Calculated properties

MgAg2Al2 [C2/m], +2.4% biaxial strain in the (001) plane / DFT-r2SCAN / V/N: 17.7 Å³/atom
YZr2B6 [P6/mmm] / MACE-MPA-0 (machine-learned potential) (remark: without LO-TO splitting) / highest-frequency Γ mode without LO–TO splitting: 737 cm^-1
hexagonal Ir1 P1 Y1 [P$\bar{6}$2m] / DFT-PBEsol / stiffness matrix element C33: 289.1 GPa / stiffness matrix element C44: 48.94 GPa / ν (Hill average): 0.361 / polycrystalline longitudinal elastic wave velocity v$_l$: 4.885 km s⁻¹ / polycrystalline shear wave velocity: 2.276 km s⁻¹ / Θ$_D$ (elastic): 299.4 K
TiCu2 [P6/mmm] / HISS / calculated band gap: 0.00 eV
BaPb3O4 [I4mm], on the lattice of SrPb3O4 / HLE16 / calculated band gap: 3.11 eV
rhombohedral ordered Hf$_{0.5}$Ti$_{0.5}$N [R$\bar{3}$m] / SCAN+rVV10 / V/N: 10.5 Å³/atom
orthorhombic ordered Al$_{0.75}$In$_{0.25}$OCl [Fmm2] / HSE06+D3(BJ) / E$_f$: -2.27 eV per atom
rhombohedral As1 Be1 K2 P1 Rb2 [R3m] / PBE0 / V/N: 35.6 Å³/atom